- 180° (010) wall between ferroelectric domains of Pca21 orthorhombic ZrO2, with the tetragonal pattern reversed and the polar layers in register, which is locally Pbca, strained across the polar axis by +1.5% along a and 0% along b: r2SCAN+rVV10 mean Zr bond length inside a domain 2.168 Å, average bond length of Zr at the domain wall 2.166 Å, average bond distance around Zr in the transition state of domain-wall migration 2.205 Å